Simulation summary

1. scheelite-type ZrGeO₄: PET-OMAD-S (machine-learned potential) shear modulus (Hill average) 89.52 GPa, Young's modulus (Hill average) 236.2 GPa, elastic constant C11 396.2 GPa, elastic constant C12 171.2 GPa, elastic constant C13 133.0 GPa, elastic constant C33 314.4 GPa
2. InCuOS [R-3m]: MACE-MPA-0 (machine-learned potential) formation energy -0.8 eV per atom
3. KSrRhH₆ [F-43m]: r²SCAN+D3(BJ)-ATM electron effective mass 0.59 electron masses
4. ScAsO₄ [I4₁/a]: DFT (LDA) volume 10 Å³ per atom
5. ScGa₂ [P6/mmm]: DFT-HSE06 calculated band gap 0.0 eV
6. WGa3 [Pmm2]: DFT-r2SCAN density of states within about 0.2 eV of the Fermi level 0.334 states/eV per atom, mean Fermi velocity 5.655 10⁵ m/s, Drude plasma energy (mean over directions) 4.828 eV, resistivity times mean free path, ρλ (mean over directions) 14.68 10⁻¹⁶ Ω m²
7. BaAgSi₃ [I4mm]: DFT-PBEsol volume 20 Å³ per atom
8. SrZn2O3 [Cmmm]: CHGNet 0.3.0 (machine-learned potential) volume 14 Å³ per atom